Calculated properties

Q: What does r2SCAN meta-GGA give for K3TaNb2B6O18 (P-1, no. 2)?
A: The formation enthalpy is -2.71 eV per atom.

Q: What does r2SCAN+rVV10 give for Rb2PdAs2 (Cmcm)?
A: The formation enthalpy is -0.61 eV per atom.

Q: What does r2SCAN meta-GGA give for MnAg3 (Imma)?
A: The formation enthalpy is 0.03 eV per atom.

Task: estimate the HSE06 hybrid DFT result for ZnBe4Te4S (R3m).
Answer: formation enthalpy -0.60 eV per atom

Task: estimate the r2SCAN meta-GGA result for VO2 (Pbcn).
Answer: formation enthalpy -2.62 eV per atom
Measurements on VO2 (P21/c) find a formation enthalpy of -172 kcal/mol (298 K).

Task: estimate the r2SCAN meta-GGA result for Mg17HgSi9 (magnesium mercury silicide) (P31m, no. 157).
Answer: formation enthalpy -0.17 eV per atom

Q: What does HSE06 hybrid DFT give for CuAs2 (copper arsenide) (P2_1/c, no. 14)?
A: The formation enthalpy is -0.04 eV per atom.

Task: estimate the HSE06 hybrid DFT result for PbIn3Ni4Zr2Hf2Li3 (Cm, no. 8).
Answer: formation enthalpy -0.44 eV per atom

Q: What does r2SCAN meta-GGA give for Al4Ru8Ge3Si6 (C2/c, no. 15)?
A: The formation enthalpy is -0.59 eV per atom.

Task: estimate the r2SCAN+rVV10 result for V6GeAs (Pm-3, no. 200).
Answer: formation enthalpy -0.49 eV per atom

Task: estimate the r2SCAN meta-GGA result for ordered Zr0.75Ti0.25N (I4/mmm, no. 139).
Answer: formation enthalpy -1.89 eV per atom

Task: estimate the vdW-DF-cx result for Zn2GaAl2 intermetallic (I4/mmm, no. 139).
Answer: formation enthalpy 0.02 eV per atom

Task: estimate the r2SCAN meta-GGA result for Zr2Hf2HgSr3O12 (R-3, no. 148).
Answer: formation enthalpy -3.28 eV per atom

Q: What does r2SCAN meta-GGA give for AlV2N3 (aluminum vanadium nitride) (R-3m, no. 166)?
A: The formation enthalpy is -1.32 eV per atom.

Task: estimate the r2SCAN meta-GGA result for Pr2ZnSn4 intermetallic (Pnma, no. 62).
Answer: formation enthalpy -0.61 eV per atom

Q: What does r2SCAN meta-GGA give for InNb3S6 (indium niobium sulfide) (P-62m, no. 189)?
A: The formation enthalpy is -1.19 eV per atom.

Q: What does r2SCAN meta-GGA give for barium orthotellurate (I4/m, no. 87)?
A: The formation enthalpy is -2.48 eV per atom.

Task: estimate the r2SCAN meta-GGA result for K3WN3 (C2/m).
Answer: formation enthalpy -0.51 eV per atom

Task: estimate the r2SCAN meta-GGA result for BaPbAl4O8 (Pm).
Answer: formation enthalpy -3.01 eV per atom

Q: What does r2SCAN meta-GGA give for half-Heusler CoMnSb (F-43m, no. 216)?
A: The formation enthalpy is -0.14 eV per atom.

Task: estimate the r2SCAN meta-GGA result for Ag2MgF8 (silver magnesium fluoride) (P2_1/c, no. 14).
Answer: formation enthalpy -1.89 eV per atom

Q: What does r2SCAN meta-GGA give for SnNb6Se8 (tin niobium selenide) (P-3, no. 147)?
A: The formation enthalpy is -0.90 eV per atom.

Q: What does r2SCAN meta-GGA give for PtGe2O6 (P4_2/mnm, no. 136)?
A: The formation enthalpy is -1.41 eV per atom.

Q: What does r2SCAN meta-GGA give for scandium carbodiimide (R-3c, no. 167)?
A: The formation enthalpy is -0.86 eV per atom.